Simulation summary

crystal	system	theory	remark	result
bare α-quartz SiO2(0001), closed by siloxane bridges	band of the antisymmetric Hf-N stretch of N bonded to two C and Hf (mixed with the rock of CH3 bonded to C; skeletal bend at N bonded to two C and Hf; 2 modes per cell) at the reacting site after the step Hf(NEtMe)4 → Hf(NEtMe)3* + NEtMe*, cell area 1.4 nm²	r²SCAN+rVV10	the product may have lower forms	mean internuclear distance r of the bonds taking part in the stretch 2.044 Å; bond-parallel Cartesian force constant k∥ between the two bonded atoms 17.6 eV/Å²; contrib. of named motion to band 29 %
Si(001)-2×1 surface without adsorbates	band of the antisymmetric Si-H stretch of SiH2 bonded to C and Ge (one mode per cell) at the reacting site after the step SiH3CH3(g) → SiH2CH3* + H* (at neighbouring atoms of two dimers in one row (bare Ge and bare Ge)), cell area 2.4 nm²	r²SCAN+rVV10	the product may have lower forms	mean internuclear distance r of the bonds taking part in the stretch 1.484 Å; bond-parallel Cartesian force constant k∥ between the two bonded atoms 16.7 eV/Å²